First-principles data

With rSCAN, we obtain for tetragonal Tl₂MnF₅ (space group No. 123) (remark: doubtful: it includes the strain energy of another functional's geometry) a ΔE_f of -2.44 eV per atom.
Calculations on TiCo6Al6 (space group Immm) with r2SCAN yield a ΔE_f of -0.37 eV per atom.
Calculations on monoclinic Ba₂Ag₂S₂Se (space group No. 12) with r2SCAN yield a ΔE_f of -1.41 eV per atom.
Calculations on tetragonal Hg₃Zn₂S₅ (space group No. 119) with LAK yield a ΔE_f of -0.47 eV per atom.
Calculations on orthorhombic Rh₇Pt (space group No. 42) with LDA (remark: doubtful: it includes the strain energy of another functional's geometry) yield a ΔE_f of 0.05 eV per atom.
Calculations on tetragonal Au₃GaTe₄ (space group No. 121) with r2SCAN+D3(BJ)-ATM yield a ΔE_f of -0.11 eV per atom.
Calculations on tetragonal Cu₂RhAl₃ (space group No. 123) with HSE06 (remark: doubtful: it includes the strain energy of another functional's geometry) yield a ΔE_f of -0.59 eV per atom.
Calculations on YCoNiAs2 (space group P4/nmm) with MACE-MPA-0 (machine-learned potential) yield a ΔE_f of -0.77 eV per atom.